Computed values

Calculations on the reaction O-H* + HfCp2Me2 → O-Hf(C5H5)2Me* + CH4 (HfCp2Me2 = bis(cyclopentadienyl)dimethylhafnium) on amorphous Al2O3 film surface with an areal OH density of 7.2/nm² (1.11 nm² cell, gas at 10 Pa) with transition-state theory on r2SCAN+rVV10 (remark: this method missed its lab check on sticking probabilities; includes a surface proton's move; one patch of a glass that a learned potential made; the slab has a lower form) yield a log10 of the net rate per site in s⁻¹, ignoring competing reactions (150 °C) of 4.1, a log10 of the net rate per site in s⁻¹, ignoring competing reactions (250 °C) of 3.8, a log10 of the net rate per site in s⁻¹, ignoring competing reactions (350 °C) of 3.0 and a log10 of the net rate per site in s⁻¹, ignoring competing reactions (450 °C) of 2.2.
Calculations on the bond scission of adsorbed WOI2 that gives WI2* and O* on tungsten (110) with harmonic transition-state theory on rev-vdW-DF2 (remark: this method missed its lab check on barriers; further bonds break past the saddle) yield a log10 of the forward rate constant in s⁻¹ (200 °C) of 3.9, a log10 of the forward rate constant in s⁻¹ (300 °C) of 5.3 and a log10 of the forward rate constant in s⁻¹ (400 °C) of 6.3.
Calculations on the gas-phase reaction GeCl2(NH2Me) → GeCl2 + MeNH2 with ωB97M-V//PBE0-D3(BJ) (remark: not checked against measurements) yield a bond dissociation enthalpy at 298 K of 102.4 kJ/mol, a Gibbs energy of reaction at 298 K and 1 bar of 57 kJ/mol, a Gibbs energy of reaction at 500 K and 1 bar of 25 kJ/mol and a Gibbs energy of reaction at 700 K and 1 bar of -6 kJ/mol.
With rev-vdW-DF2//r2SCAN+rVV10, we obtain for the reaction As (adatom) + Sb (top layer) → As (top layer) + Sb (adatom) (an adatom's exchange into the top layer) on clean GaSb (110) (1.58 nm² cell) (remark: not checked against measurements; a lower path may exist) an activation barrier of 0.55 eV, a reverse barrier of 0.81 eV and an overall barrier (largest rise from any state to a later one) of 0.61 eV.
Calculations on the reaction Ru(tmm)(CO)3 → Ru(tmm)(CO)2* + CO (Ru(tmm)(CO)3 = tricarbonyl(trimethylenemethane)ruthenium) at a full inhibitor layer of butylamine (bound by BuNH2 → C4H11N*; 1.7 per nm²), less one molecule per cell, on amorphous Si3N4 surface with 4.3 NH2 nm⁻² and 4.3 NH nm⁻² (1.16 nm² cell, gas at 10 Pa) with transition-state theory on optB88-vdW//r2SCAN+rVV10 (remark: not checked against measurements; its edge-sharing tetrahedra may be unusually reactive; one patch of a glass that a learned potential made; other bonds change too; the slab has a lower form; with estimated vibrations) yield a Arrhenius activation energy of desorption of the gaseous product (250 °C) of 0.22 eV and a log10 of the rate constant of desorption of the gaseous product in s⁻¹ (250 °C) of 12.1.
Calculations on an O atom (bonded to 1 Ga and 2 Zn; 2.69 Å from the defect) at an O vacancy holding one H (charge +1; as H on metal; the missing O was bonded to 1 In, 1 Ga and 1 Zn; nearest metals Ga at 1.7 Å, Zn at 2.1 Å, In at 2.3 Å, Zn at 2.8 Å and Zn at 3.0 Å) in amorphous InGaZnO4 with r2SCAN meta-GGA (remark: not checked against measurements; a learned potential made the glass; without the cell's charged background, about 0.2 eV higher per unit of positive charge; with the core hole its sign may differ) yield an initial-state O 1s binding-energy shift (relative to its element's mean in the defect-free film) of 0.11 eV and an initial-state O 1s binding-energy shift (relative to the same atom without the defect) of 0.10 eV.
Calculations on CH2CCCHCH2CHC on Ir(111) with rev-vdW-DF2 (remark: this method missed its lab check) yield a formation energy (against CH4(g) and H2(g)) of 6.01 eV.
Calculations on a surface O atom (bonded to Si, and to Hf of the adsorbate; level with the adsorbate-free surface's top heavy atom; one of 2 alike) beside the adsorbed product of the step O-H* + O-HfCl3* → (O)2HfCl2* + HCl (earlier: HfCl4 binds at O-H and loses Cl as HCl) on α-cristobalite SiO2(101) with 4.9 single silanols per nm² (coverage 0.61 per nm²) with HSE06 ΔSCF on r2SCAN+rVV10 geometries (remark: its lab check passed, but had no case like this; the product may have lower forms) yield a core-level O 1s binding energy (from the vacuum level of the adsorbate-free surface, calibrated to one measured line) of 537.53 eV and a core-level O 1s binding-energy shift (relative to the substrate's own line) of -0.42 eV.
With r2SCAN+rVV10, we obtain for a free-standing (101) film of 6 cation layers cut from tetragonal (P42/nmc) Hf0.5Zr0.5O2 (indexed on a 3.6 × 3.6 × 5.2 Å cell, Hf and Zr in alternate planes, bare, doped with 2 Gd for Hf and 1 O vacancy per 45 Å² cell, dopants in the outermost cation layer) (remark: not checked against measurements; the doped film is only metastable) a mean effective coordination number of Gd of 6.6, a mean bond length of Gd of 2.355 Å, a mean Bader charge of Gd of 2.14 e, a shortest distance from Gd to Gd of 3.53 Å, a shortest distance from Gd to O vacancy of 4.06 Å and a mean change in the bond vectors far from the dopants of 0.02 Å.
With PBE0-D3(BJ)/SMD//B3LYP-D4 with 12 explicit outer waters, we obtain for the aqueous equilibrium [Y(H2O)8]³⁺ + C6H5O7³⁻ ⇌ [Y(C6H5O7)(H2O)5] + 3 H2O (ligand, in any protonation state: citrate) (remark: the same calculation in ωB97M-V/SMD missed its lab check; the method's mean absolute error on like measurements is 2.2 log units) a log10 of the binding constant at 25 °C of 16.0.
Calculations on a lone Al adatom on Cl/Si(111) with every first-layer Si atom bearing one Cl with transition-state theory on HSE06//r2SCAN+rVV10 with r2SCAN+rVV10's prefactor (remark: the same calculation in r2SCAN+rVV10 missed its lab check on barriers; the program warned about an electronic state; may depend on the cell and k-mesh) yield a rate per path of hopping in the easiest direction (25 °C) of 1.1e+10 s⁻¹, a rate per path of hopping in the easiest direction (100 °C) of 3.2e+10 s⁻¹ and a rate per path of hopping in the easiest direction (250 °C) of 1.2e+11 s⁻¹.
Calculations on the fcc Al(111) / 4 atomic planes of hcp Ru(0001) / fcc Al(111) junction (listed from the bottom up, strained by up to 3%, close-packed rows parallel, the two leads aligned) with r2SCAN + Landauer transport (remark: this method missed its lab check on sharp joins of pure metals; an idealized interface) yield a specific resistance of 1.41 fΩ m², a mean electron reflection probability of 67.0 % and a Landauer conductance per area of 0.4741 ×10¹⁵ S/m².